Simulation summary

* cubic perovskite RbMnF3: r2SCAN+rVV10 density 4.39 g/cm³, energy above competing phases -41 meV/atom, cohesive energy 4.43 eV/atom; vs measured: density = 4.32 g/cm³ (perovskite)
* Lu2Si2O7 [C2/m, #12]: PBE formation energy -3.19 eV per atom
* Li2CaGeO4 [I-42m, #121]: r2SCAN density 3.65 g/cm³
* α-MoCl3: PBEsol+DMFT at 600 K, paramagnetic largest instantaneous local moment along one axis by DMFT 3.00 μB, paramagnet's largest lasting local moment along one axis by DMFT 2.8 μB, gap of the paramagnet by DMFT 1.7 eV